Simulation summary

Compound, Symmetry, Theory, Bulk modulus B0 [GPa]
Ag2CdSe2, P-3m1, r2SCAN+rVV10, 72